First-principles data

Formula	Space group	Theory	Remark	Result
NiO<sub>5</sub>SbTl<sub>2</sub>	P1	r²SCAN	-	largest atomic magnetic moment 1.63 Bohr magnetons; saturation magnetic polarisation J<sub>s</sub> 0.00 T; energy of the lowest non-ferromagnetic order relative to the ferromagnetic state -1 meV per magnetic atom
K3OsO5	P3121	r²SCAN	the magnetic order is undecided	largest atomic magnetic moment 0.35 Bohr magnetons; saturation magnetic polarisation J<sub>s</sub> 0.07 T
NaEuCl3	R3c	r2SCAN+rVV10	-	largest atomic magnetic moment 6.87 Bohr magnetons; saturation magnetic polarisation J<sub>s</sub> 0.59 T; energy of the lowest non-ferromagnetic order relative to the ferromagnetic state 1 meV per magnetic atom
GeMnP<sub>2</sub> chalcopyrite	-	r2SCAN+rVV10	-	largest atomic magnetic moment 3.88 Bohr magnetons; saturation magnetic polarisation J<sub>s</sub> 0.00 T; energy of the lowest non-ferromagnetic order relative to the ferromagnetic state -212 meV per magnetic atom